First-principles data

DD-PBE0 on HSE06 geometries run on gallium arsenide, (Ga_As–Ga_As) defect complex, charge +1, spin 1/2, about Cs symmetry, nucleus: As with 4 Ga at 2.45 to 2.47 Å, 3.39 Å from the atom with the most spin, mean of 2 alike (remark: the ground state is unsure) finished: quadrupole coupling eQVzz/h of ⁷⁵As = 45.7 MHz, net spin on the atom (in its Voronoi cell) = 0.056 electrons